First-principles data

rhombohedral TaBiRa₂O₆ (R3̄, #148); r²SCAN; electronic permittivity by r2SCAN: 5.16
tetragonal HgLiCl₃ (I4̄m2, #119); r²SCAN; electronic permittivity by r2SCAN: 3.58